[HSE06+D3(BJ)] C2N2O6S2 (C2/c, #15), at 3 gigapascals: softest optical mode frequency at q = 0 (negative if unstable) = 68.33 1/cm
[DFT-r2SCAN] delta-TiH2, under uniaxial strain of -1% in the [110] direction: softest optical mode frequency at q = 0 (negative if unstable) = 1067 1/cm
[PET-OMAD-S (machine-learned potential)] Lu2Ni2O7 (Fd-3m): softest optical mode frequency at q = 0 (negative if unstable) = 93.45 1/cm
[PET-OMat-S (machine-learned potential)] Sc5Ag4Cd (P4/mmm, #123): softest optical mode frequency at q = 0 (negative if unstable) = 47.08 1/cm